Computed values

the reaction Ti(O)H(g) + e⁻ → TiH⁻(g) + O(g) was studied in ωB97M-V//ωB97X-D3(BJ) (remark: not checked against measurements), where its reaction threshold energy from thermochemistry at 0 K equals 6.23 eV.
Within r2SCAN+rVV10, NH3 adsorbed on chlorinated rutile TiO2(110), with 2.6 terminal Cl and 2.6 bridging Cl per nm² (coverage 0.87 per nm², intact) (remark: not checked against measurements; depends on the slab's thickness) is found to have a ΔE_ads (negative means binding) of -1.61 eV.
Within rev-vdW-DF2, AlH3(NMe3) adsorbed on bare Mo(110) (coverage 0.89 per nm², reacted: split into AlC3H11N (on Mo) and H (on Mo), 1 Al-H bond opened) (remark: the same calculation in r2SCAN+rVV10 missed its lab check; other products may be lower) is found to have a reactive adsorption energy from the gas (negative if exothermic) of -3.70 eV.
free-standing SnO2 in the rutile structure (P42/mnm, (101) slab, thickness = 4 cation layers) (pristine surface) was studied in r2SCAN+rVV10 (remark: the same calculation in HSE06 missed its lab check; the k-mesh can miss a band edge), where its ionisation energy I from bulk E_v (mean of top and bottom faces) equals 7.89 eV.